Task: estimate the PBE+D3(BJ) result for a neutral vacant zirconium site in ZrSe3 [P2_1/m, No. 11] (Zr-rich limit, 32-atom supercell).
Answer: formation energy 6.66 eV

Task: estimate the DFT (r2SCAN) result for a neutral O vacancy (next to 3 Co and 1 Mg) in MgCoO2 [Pc] (32-atom cell, from the pure elements) (remark: doubtful: it includes the strain energy of another functional's geometry).
Answer: formation energy 4.58 eV

Q: What does DFT-PBEsol give for a neutral Te-on-Bi antisite (site 1 of 3) in a sheet of Bi3SbTe6 (20-atom cell, from the pure elements)?
A: The formation energy is 1.15 eV.

Task: estimate the PBEsol+D3 result for a neutral vacant oxygen site (site 1 of 6) in alpha-Bi2SeO5 (32-atom supercell, referenced to the pure elements) (remark: doubtful: it includes the strain energy of another functional's geometry).
Answer: formation energy 1.94 eV

Task: estimate the DFT (r2SCAN) result for a neutral vacant tantalum site (4-fold site) in Ta8C5 [R-3m, No. 166] (Ta-rich limit, 26-atom supercell).
Answer: formation energy 4.12 eV

Task: estimate the DFT (LDA) result for a neutral sulfur-on-selenium antisite defect (site 1 of 3) in Pb6SSe3Te2 [P3m1, No. 156] (48-atom supercell, referenced to the pure elements).
Answer: formation energy -0.13 eV

Task: estimate the DFT-PBEsol result for a neutral tin-on-silicon antisite defect (next to 1 Ge and 3 Si) in Sn2Ge7Si7 [C2, No. 5] (32-atom supercell, referenced to the pure elements) (remark: doubtful).
Answer: formation energy 0.29 eV

Q: What does PET-OMat-S (machine-learned potential) give for a neutral Se interstitial in chalcopyrite AgAlSe2 [I-42d] (32-atom cell, from the pure elements)?
A: The formation energy is 1.62 eV.

Task: estimate the DFT-PBE result for a neutral vacant germanium site (next to 4 Ge) in Ge3Si [P-4m2, No. 115] (Ge-rich limit, 32-atom supercell) (remark: doubtful: it includes the strain energy of another functional's geometry).
Answer: formation energy 2.28 eV

Q: What does DFT (LDA) give for a neutral silicon-on-germanium antisite defect (3-fold site) in SnSi4C3Ge2 [P3m1, No. 156] (30-atom supercell, referenced to the pure elements) (remark: doubtful: it includes the strain energy of another functional's geometry)?
A: The formation energy is -0.21 eV.

Task: estimate the SevenNet-l3i5 (machine-learned potential) result for a neutral vacant nitrogen site (site 2 of 4) in Zn2GeSiN4 [Pc, No. 7] (32-atom supercell, referenced to the pure elements).
Answer: formation energy 3.48 eV

Task: estimate the DFT-PBEsol result for a neutral vacant tungsten site in TiWN2 [Pmm2, No. 25] (32-atom supercell, referenced to the pure elements).
Answer: formation energy 2.44 eV

Q: What does PBE+D3(BJ) give for a neutral selenium-on-sulfur antisite defect (site 2 of 3) in TaMoS3Se [P3m1, No. 156] (24-atom supercell, referenced to the pure elements)?
A: The formation energy is 0.64 eV.

Task: estimate the DFT-PBEsol result for a neutral vacant lanthanum site in hexagonal La2O3 [P-3m1, No. 164] (O-rich limit, 30-atom supercell).
Answer: formation energy 3.97 eV

Task: estimate the DFT-PBEsol result for a neutral vacant indium site (site 1 of 6) in In6P4SbAs [Pm, No. 6] (24-atom supercell, referenced to the pure elements).
Answer: formation energy 3.76 eV

Q: What does DFT-PBEsol give for a neutral vacant tungsten site in a sheet of WTe2 (Te-rich limit, 36-atom supercell) (remark: doubtful)?
A: The formation energy is 3.30 eV.

Q: What does DFT-PBE give for a neutral O vacancy in HfZrO4 [I41/a] (24-atom cell, from the pure elements)?
A: The formation energy is 5.91 eV.

Task: estimate the PET-MAD-S 1.6 (machine-learned potential) result for a neutral vacant barium site in BaAl4 [I4/mmm, No. 139] (Ba-rich limit, 25-atom supercell).
Answer: formation energy 3.33 eV

Q: What does DFT (LDA) give for a neutral Cu-on-Al antisite in Ag2CuAl2 [Immm] (35-atom cell, from the pure elements) (remark: doubtful: it includes the strain energy of another functional's geometry)?
A: The formation energy is 0.31 eV.

Task: estimate the PET-OMat-S (machine-learned potential) result for a neutral vacant gallium site in GaAlO3 [R3c, No. 161] (40-atom supercell, referenced to the pure elements).
Answer: formation energy 8.38 eV

Task: estimate the SevenNet-l3i5 (machine-learned potential) result for a neutral vacant cadmium site in CdMgS2 [P3m1, No. 156] (36-atom supercell, referenced to the pure elements).
Answer: formation energy 3.18 eV

Task: estimate the r²SCAN+D3(BJ)-ATM result for a neutral vacant aluminum site in cubic Laves phase YAl2 (Y-rich limit, 48-atom supercell).
Answer: formation energy 1.49 eV

Task: estimate the DFT-PBE result for a neutral sulfur-on-bismuth antisite defect in TlBiS2 [R-3m, No. 166] (28-atom supercell, referenced to the pure elements) (remark: doubtful).
Answer: formation energy 3.04 eV

Task: estimate the PET-OMat-S (machine-learned potential) result for a neutral cobalt-on-platinum antisite defect in Co3PtGeSi3 [R3, No. 146] (32-atom supercell, referenced to the pure elements).
Answer: formation energy -0.49 eV

Task: estimate the PET-OMat-S (machine-learned potential) result for a neutral vacant tantalum site (next to 4 Ge, 2 Si and 6 Ta) in Ta2SiGe [Pmm2, No. 25] (32-atom supercell, referenced to the pure elements).
Answer: formation energy 1.64 eV

Task: estimate the DFT-PBEsol result for a neutral C-on-N antisite (site 1 of 6) in Hf6ZrTiC2N6 [Pm] (32-atom cell, from the pure elements) (remark: doubtful: it includes the strain energy of another functional's geometry).
Answer: formation energy 1.97 eV

Q: What does BLYP give for a neutral vacant iron site in NaFeO2 [C2/m, No. 12] (32-atom supercell, referenced to the pure elements) (remark: doubtful: it includes the strain energy of another functional's geometry)?
A: The formation energy is 2.21 eV.

Q: What does MACE-MPA-0 (machine-learned potential) give for a neutral vacant oxygen site in Cd2ZrO4 [Fd-3m, No. 227] (28-atom supercell, referenced to the pure elements)?
A: The formation energy is 4.48 eV.

Q: What does PET-OMAD-S (machine-learned potential) give for a neutral vacant phosphorus site in NbP [I4_1md, No. 109] (P-rich limit, 36-atom supercell)?
A: The formation energy is 4.17 eV.

Q: What does DFT-PBEsol give for a neutral vacant selenium site (site 2 of 4) in TiSnSe4 [P3m1, No. 156] (24-atom supercell, referenced to the pure elements) (remark: doubtful: it includes the strain energy of another functional's geometry)?
A: The formation energy is 1.21 eV.

Task: estimate the DFT (LDA) result for a neutral vacant nitrogen site (next to 6 Sc) in YSc5N6 [C2/m, No. 12] (36-atom supercell, referenced to the pure elements).
Answer: formation energy 3.83 eV

Task: estimate the LAK result for a neutral interstitial hydrogen atom in Ge2SSe [R3m, No. 160] (28-atom supercell, referenced to the pure elements) (remark: doubtful: it includes the strain energy of another functional's geometry).
Answer: formation energy 1.65 eV